## perovskite YScO$_{3}$
r2SCAN meta-GGA results
G-modulus: 89.5 GPa
Young's modulus (Y): 230 GPa
lateral contraction ratio ν: 0.29
volumetric mass density: 4.93 g/cm3
bulk modulus under hydrostatic loading: 176 GPa
elastic anisotropy (universal index): 0.15
lab value: density 4.931 g/cm³ (perovskite, from unit-cell volume)